Computed values

| Compound | System | Method | Remark | Result |
|---|---|---|---|---|
| trimethyl(pyrrolidino)silane adsorbed on Si(100)-(2×1), with one H on each dimer atom | coverage 0.85 per nm², intact | rev-vdW-DF2//r2SCAN+rVV10 | not checked against measurements | binding energy to the surface (negative if bound) -0.52 eV |
| amorphous SiO₂ with 2.1 OSiMe3 and 2.1 OH per nm², with adsorbed HfBr₄ | coverage 0.69 per nm², intact | r2SCAN+rVV10 | not checked against measurements; distant slab atoms move, so it may depend on the cell's size; one small patch, and a learned potential made the glass; the surface is metastable, as it has a lower form | binding energy to the surface (negative if bound) -1.40 eV |
| ZrCp(NMe2)3 adsorbed on fluorinated monoclinic HfO2(-111), with 18.3 F per nm² | coverage 0.76 per nm², intact | RPBE-D3//r2SCAN+rVV10 | not checked against measurements; partly dissociated, with a bond stretched by over 18%; the surface is metastable, as it has a lower form; a bond of the surface opens | binding energy to the surface (negative if bound) -2.06 eV |
| Ru(acac)2(CO)2 adsorbed on Ru(0001) precovered with 7.5 H per nm² | 1.59 nm² cell, acac: acetylacetonate | rev-vdW-DF2 | this method missed its lab check on clean surfaces | ΔE_ads (negative for stable adsorption) -2.58 eV; E_ads − E_ads(clean surface), positive if weaker 0.30 eV |
| Pt(PF₃)₄/hydroxylated α-Al₂O₃(0001), bridging OH density 15.3 nm⁻² | coverage 0.73 per nm², intact | rev-vdW-DF2//r2SCAN+rVV10 | not checked against measurements | binding energy to the surface (negative if bound) -0.58 eV |